Computed values

compound & symmetry & method & complexity factor of the holes by G0W0 & hole mass by G0W0, in the lightest direction [mₑ] & hole mass by G0W0, in the heaviest direction [mₑ] & assured complexity factor of the holes by G0W0 & assured density-of-states mass of the holes by G0W0 [mₑ] \\
\hline
SNGS (Sr$_3$Ga$_3$NbSi$_2$O$_{14}$) & P321, No. 150 & G0W0 from r2SCAN & 5.0 & 1.10 & 18.5 & 2.6 & 5.71 \\